compound	space group	case	theory	remark	result
gas-phase dissociative electron attachment e⁻ + Ti(MeCp)Cl3 → Ti(MeCp)Cl2 + Cl⁻	-	-	ωB97M-V//ωB97X-D3(BJ)	not checked against measurements	thermochemical threshold energy at 0 K -0.15 eV
gaseous tris(acetylacetonato)cobalt (Co(acac)3)	-	C atom (bonded to H and 2 C; one of 3 alike), molecule in vacuo	PBEsol ΔSCF on r²SCAN+rVV10 geometries	-	core-level C 1s binding energy (from the vacuum level, calibrated to one measured line) 289.22 eV; core-level C 1s binding-energy shift (relative to C bonded to 4 H in gaseous CH4) -1.62 eV
Ruddlesden-Popper Sr2HfO4	-	(001) film at +2% biaxial strain, space group P42/ncm, the ideal Ruddlesden-Popper cell's axes a ≤ b	DFT (LDA)	the same calculation in PBEsol on the r2SCAN+rVV10 structure missed its lab check	optical permittivity along a 4.10; optical permittivity along b 4.10; optical permittivity along c 4.05
LiHg3	P6_3/mmc	r²SCAN geometry	r²SCAN+SOC	-	ballistic conductance per area (across the (0001) plane) 0.610 ×10¹⁵ S/m²; ballistic conductance per area (across the (10-10) plane) 0.490 ×10¹⁵ S/m²; ballistic conductance per area (across the (11-20) plane) 0.505 ×10¹⁵ S/m²; ballistic conductance per area (across the (10-11) plane) 0.587 ×10¹⁵ S/m²